DFT results

compound; space group; theory; result
Zr5Pb3Sn; P6_3/mcm, No. 193; r2SCAN; "unscreened free-carrier plasma energy ħω_p 2.85 eV; unscreened plasma energy (minimum over polarisation directions) 2.26 eV; ħω of the lowest plasmon 15.71 eV; solar energy absorption of an opaque layer 48 %; visible transmittance T_vis at a film thickness of 10 nm 27 %; bandwidth of hyperbolic dispersion 0.00 eV"
HfPdGa2; Cmcm; r2SCAN; interband ε2 averaged over 800–2500 nm 23
Y2IrPt3Al4; P-4m2, No. 115; r2SCAN; enthalpy of formation -1.17 eV per atom
CrP2O7; P2_1/c, No. 14; r2SCAN+U; "Cr 3d orbital occupancy per atom 3.9; occupied Cr 3d band centre relative to the VBM -3.38 eV; P 3p orbital occupancy per atom 1.1; occupied P 3p band centre relative to the VBM -5.89 eV; O 2p orbital occupancy per atom 5.0; occupied O 2p band centre relative to the VBM -3.46 eV"